Simulation summary

Q: What does r2SCAN give for Cu at the hcp Ru (21$\bar{3}$1) twin grain boundary (Ru substitutional site, 1.3 Å off the boundary plane, 1 solute/0.93 nm²) (remark: this method missed its lab check)?
A: The energy change on moving the solute from a substitutional site in bulk Ru to the segregation site is -0.62 eV.